DFT results

According to HSE06, triclinic Na3Li(C2O4)2 [P-1] has a calculated energy gap of 4.92 eV.
At the r2SCAN level, tetragonal rubidium niobate [P4mm] shows a calculated density of 4.64 g/cm^3 and a cohesive energy of the solid of 5.85 eV per atom.
At the r2SCANh level, tetragonal Tl4Sr8PdUNb10O40 [P4/m] shows a calculated energy gap of 2.13 eV.
At the r2SCAN level, the (100) surface plane of orthorhombic Ac3SnS2 [Pmma] shows a work function Φ of 2.68 eV.
At the r2SCAN level, Y23Ir20 [P-3m1] shows a G-modulus of 50 GPa and a Young's modulus of 130 GPa.
At the r2SCAN level, the (021) surface of Li17Zn15N16 [Cmm2] shows a surface formation energy of 0.89 J/m².
At the r2SCAN+U level, monoclinic Zn5Ni24RuO30 [C2/m] shows a calculated energy gap of 0.97 eV.
At the HSE06 level, Ca7Bi2SiO6 [Cmcm] shows a calculated direct gap E_g^dir of 1.94 eV.
According to HSE06, monoclinic AgSi2H2Br [P21/m] has a calculated energy gap of 2.44 eV.
At the HSE06 (on a learned potential's structures, which DFT didn't relax again where its forces were small, with any size correction from that potential's own relaxations, and in HSE06's lattice) level, orthorhombic Hf2TaO5N [Pca21] shows a lowest barrier to long-range interstitial Cu migration with the HSE06 hybrid functional of 0.31 eV.
According to r2SCAN, tetragonal Al2Si2O7 [P43212] has a volume per atom of 9.3 Å^3/atom.
According to r2SCAN, hexagonal KLiNb2O4 [P63/mmc] has a calculated density of 5.56 g/cm^3 and a cohesive energy of the solid of 5.79 eV per atom.
At the GW (G₀W₀@r2SCAN) level, orthorhombic Te2SO7 [Pmn21] (start: r²SCAN) shows a calculated energy gap of 5.77 eV.
At the r2SCAN level, pyrite-type platinum diphosphide [Pa-3] shows a calculated density of 9.10 g/cm^3, a signed distance to the hull of all other phases (positive above) of -352 meV atom⁻¹ and a cohesive energy of the solid of 4.94 eV per atom. As measured, it has a density of 9.238 g/cm³ (300 K).
According to r2SCAN, the (20-1) surface plane of monoclinic CuZn23O24 [C2/m] has a surface formation energy of 1.01 J/m².
According to r2SCAN+rVV10, orthorhombic Ba2BiInS5 [Pnma] has a G-modulus of 19 GPa and a Young's modulus of 48 GPa.
At the PBEsol level, tetragonal Zr2Ni2Sn [P4/mbm] (compare: mixture) shows a PBEsol band gap of 0.00 eV.
According to r2SCAN+rVV10, the (0001) surface plane of trigonal gallium sesquioxide [P-3] has a surface formation energy of 0.12 J/m².
According to r2SCAN, a neutral O vacancy in YCu3V4O12 [Im-3] (O-rich) has an E_form of 3.88 eV.
According to r2SCAN+rVV10, monoclinic CdZnSn2N4 [Pc] has a net magnetic moment μ of 0.00 μB per atom.
According to r2SCAN, tetragonal LiCuZnGeS4 [I-4] has a G-modulus of 29 GPa and a Young's modulus of 76 GPa.
At the PBEsol level, MoSn3 [P42/mnm] shows a volume per atom of 23.5 Å^3/atom.
According to r2SCAN+rVV10, stannite-type copper magnesium tin selenide has a bulk elastic modulus of 62 GPa.
At the r2SCAN level, the (010) surface of Y8RhSe7 [Cmmm] shows a N2 adsorption energy ΔE_ads in the molecular state from r2SCAN of -0.95 eV.
At the r2SCAN level, spinel zinc indate shows an enthalpy of formation of -1.76 eV per atom.
According to r2SCAN, monoclinic tricalcium orthophosphate [P21/c] has an ion-clamped dielectric constant (r²SCAN) of 2.51.
At the r2SCAN level, monoclinic ScHf5N4 [C2/m] shows a G-modulus of 119 GPa and a Young's modulus of 298 GPa.
According to r2SCAN, Li6Zn3N4 [P3m1] (elements: metals) has a formation energy E_f of the most favorable swap defect between two different elements of 0.08 eV.
At the r2SCAN level, trigonal SrLa2Al2TiO9 [P3c1] shows an enthalpy of formation of -3.56 eV per atom.
At the HSE06+D3 level, monoclinic Sr19In2Sn19O40 [C2] shows a calculated band gap including spin-orbit coupling of 1.01 eV and a signed distance to the hull of all other phases (positive above) of 229 meV atom⁻¹.
According to r2SCAN+U+rVV10, triclinic Cu3Si4O10(OH)2 [P-1] has an enthalpy of formation of -2.14 eV per atom.
According to r2SCAN, trigonal Cu7Se4 [P-3m1] has a bulk elastic modulus of 33 GPa.